DFT results

- amorphous In-Ga-Zn oxide (In:Ga:Zn = 2:1:1), In atom (bonded to 5 O and 1 H; to 6 O without the defect; 2.15 Å from the defect) at an O vacancy holding two H (charge +2; as one H on metal and a hydroxyl; the missing O was bonded to 1 In, 1 Ga and 1 Zn; nearest metals Ga at 1.8 Å, Zn at 2.1 Å, In at 2.1 Å, Ga at 3.0 Å and Zn at 3.6 Å): LAK on r²SCAN geometries (remark: such values missed their lab check, which had only other elements; a learned potential made the glass; includes a lasting rearrangement of the glass) quadrupole coupling C_Q of ¹¹⁵In -254 MHz